Calculated properties

Task: estimate the r2SCAN result for FeTi4 (I4/mmm).
Answer: magnetic moment 0.00 μB per atom

Task: estimate the r2SCAN result for CsO4PuTl (Imma).
Answer: magnetic moment 0.00 μB per atom

Task: estimate the r2SCAN result for GeMnY (Pnma).
Answer: magnetic moment 0.00 μB per atom

Task: estimate the r2SCAN result for BaCuF8Na2 (P-1).
Answer: magnetic moment 0.00 μB per atom

Task: estimate the r2SCAN result for FeGeMg2Rh4 (P4/mmm).
Answer: magnetic moment 0.57 μB per atom

Q: What does r2SCAN+rVV10 give for Cs2NpO2Cl4 (C2/m)?
A: The magnetic moment is 0.11 μB per atom.

Q: What does r2SCAN give for EuSi6 (Cmcm)?
A: The magnetic moment is 1.02 μB per atom.

Task: estimate the r2SCAN+U result for FeNi3O16P4 (Pm).
Answer: magnetic moment 0.33 μB per atom